Formula; Symmetry; Case; Method; Average volume per atom [Å^3/atom]
sodium indium chloride Na3InCl6; R3, no. 146; under an applied pressure of 4 GPa; PET-OMat-S (machine-learned potential); 22.9